At the r²SCAN+rVV10 level, a bilayer of α-In<sub>2</sub>Se<sub>3</sub>-type In<sub>2</sub>S<sub>3</sub> (fourfold side down) on α-In<sub>2</sub>Se<sub>3</sub>-type In<sub>2</sub>S<sub>3</sub> (fourfold side up) sliding from AcBbA BcCaB to AcBbA CaAbC stacking (at -2% biaxial strain, sites lettered from the bottom, anions in capitals) (remark: not checked against measurements) shows an absolute electrostatic potential step across an isolated α-In<sub>2</sub>Se<sub>3</sub>-type In<sub>2</sub>S<sub>3</sub> layer on this lattice of 1.672 V, a second-order 2D elastic constant C<sub>11</sub> of a single sheet of 96.1 N/m and a second-order 2D elastic constant C<sub>12</sub> of a single sheet of 42.0 N/m.